DFT results

baddeleyite (zirconium dioxide), Pb-for-Zr substitution (Pb_Zr), charge -1, spin 1/2, about C1 symmetry, nucleus: O with 3 Zr at 2.13 to 2.23 Å and 1 Pb at 2.38 Å, 2.38 Å from the atom with the most spin by HSE06 (remark: this charge is never the stable one) => p-orbital spin population in the atom's PAW sphere 0.054 electrons